Simulation summary

Crystal; Symmetry; System; Method; Remark; Result
Sr3Au2Ga4 (110); C2/m, No. 12; film thickness 8.3 Å; r2SCAN+SOC; -; calculated band-gap energy 0.00 eV
In2TaNbO8; C2, No. 5; -; MACE-MPA-0 (machine-learned potential); -; bulk modulus K 154 GPa
NaBi2NbO6; P21/c; -; HSE06 hybrid DFT; -; "a-axis lattice constant 5.594 Å; b-axis length 6.095 Å; lattice parameter c 9.696 Å; mass density 7.556 g/cm³; mean nearest-neighbour (NN) spacing 2.066 Å; angle between the a and c axes of the conventional cell 123.1 deg"
HfCl2; Cm; -; rVV10; -; "mass density 6.443 g/cm³; mean nearest-neighbour (NN) spacing 2.615 Å; average bond length from Hf to its 6 closest atoms 2.616 Å"
Co3NiCu2 (11-20); P-6m2, No. 187; film thickness 4.9 Å; HSE06 hybrid DFT; doubtful: the cells may be in different spin or electronic states, so their differences needn't come from the stated change; "N(E) within ~0.2 eV of E_F 0.279 states/eV per atom; spin polarization P close to the Fermi level 12.31 %"
Sc3Ta2NbC6; -; thin (010)-oriented layer, approximately 14 Å in thickness, {11-20}-oriented in the parent hexagonal frame, yttrium in place of the outermost scandium; r2SCAN meta-GGA; -; vacuum work function 3.19 eV
Ta2CoAl3; R-3m, No. 166; neutral vacant Co site, 24-atom cell, μ_i = μ_i(pure element); HSE06 hybrid DFT; doubtful: it includes the strain energy of another functional's geometry; defect formation energy 1.52 eV
Rb2KTeH; P4/mmm, No. 123; substitutional Bi impurity at the Te site, substituted fraction x = 1/8; optB86b-vdW; doubtful: it includes the strain energy of another functional's geometry; substitution energy E_sub 2.54 eV
Y3Co2; -; thin (0001)-oriented layer, thickness of about 12 Å, with substitution of the outermost Y by Er; DFT-LDA; -; total magnetic moment per atom 0.50 μ_B/atom
InGa3N2As2; P3m1, No. 156; neutral vacant In site, 32-atom cell, μ_i = μ_i(pure element); rMS-RPBEl; doubtful: it includes the strain energy of another functional's geometry; defect formation energy -1.60 eV
tantalum phosphide (TaP); I41md, No. 109; substitutional Zr impurity at the Ta site, substituted fraction x = 1/18; BLYP; -; calculated energy gap between occupied and unoccupied states 0.000 eV
CrPt5; P4/mmm, No. 123; -; PBEsol+DMFT; -; "max. long-lived d moment (PM state) 1.222 Bohr magnetons; maximum equal-time d-shell moment 2.406 Bohr magnetons; mass enhancement m*/m 1.416"
copper germanate (CuGeO3); -; neutral vacant Cu site in a sheet, supercell of 30 atoms; r2SCAN+rVV10; "not the ground state; doubtful"; vacuum work function 7.08 eV
Ru3CuAl2; P-3m1; (11-20) surface, 6.3 Å film; HISS; -; calculated band-gap energy 0.00 eV
SrY2Te4; Cmcm, No. 63; -; r2SCAN meta-GGA; -; calculated band-gap energy 0.84 eV
Sr3Ir2Ga4; C2/m; (010) surface, 4.5 Å film; r2SCAN meta-GGA; -; surface energy 0.85 J/m2
ZrCu3; P63/mmc; (0001) surface, 4.2 Å film; WC; doubtful: it includes the strain energy of another functional's geometry; surface energy 2.07 J/m2
wollastonite-type calcium metagermanate; -; substitutional Pb impurity at the Ge site (site 3 of 3), substituted fraction x = 1/6; DFT (PBEsol); -; substitution energy E_sub 3.51 eV
HfTa2NbC4 (11-20); R3m, No. 160; film thickness 4.8 Å; HISS; -; calculated band-gap energy 0.00 eV
InAlAsSb; P3m1, No. 156; neutral antisite Al on the Sb sublattice, supercell of 36 atoms; r2SCAN meta-GGA; doubtful; "net spin magnetisation per cell 0.500 Bohr magnetons; largest atomic spin magnetic moment 0.093 Bohr magnetons"
Zn3CdGe4N8; P1, No. 1; -; vdW-DF-C09; doubtful: it includes the strain energy of another functional's geometry; energy relative to the composition-weighted average of ZnGeN2 and CdGeN2 in their Pna21 forms 15.18 meV/atom
Co2PdPtNi8; C2/m, No. 12; -; DFT (PBEsol); -; "average bond length from Pd to its 12 closest atoms 2.530 Å; average bond length from Pt to its 12 closest atoms 2.529 Å"
PtPdSi; P4/nmm, No. 129; -; DFT (PBEsol); -; N(E) within ~0.4 eV of E_F 0.223 states/eV per atom
Au2Cu2Sn3Bi; P3m1, No. 156; neutral antisite Sn on the Au sublattice (next to 3 Bi, 2 Cu and 3 Sn), supercell of 32 atoms; AM05; -; N(E) within ~0.4 eV of E_F 0.406 states/eV per atom